Computed values

α-cristobalite SiO₂(101) with a single-silanol density of 4.9 nm⁻², band of the O-H stretch of weakly hydrogen-bonded OH bonded to Si (the lower in wavenumber of 2 such; one mode per cell) at the reacting site before the step Hf-O-H* + TiCl4 → Hf-O-TiCl3* + HCl (earlier: HfCl4 binds at O-H and loses Cl as HCl, then H2O replaces the grafted group's Cl with OH, releasing HCl (three times)), lateral cell size 1.6 nm²
functional: DFT (PBEsol)
remark: not checked against measurements
IR intensity per cell with the field normal to the surface: 14 km/mol